## orthorhombic Ga1 Li3 O5 Si1 in Pna2_1
DFT-r2SCAN results
electron effective mass me* along the a direction: 0.53 mₑ
me* along c: 0.54 mₑ
me*[010]: 0.74 mₑ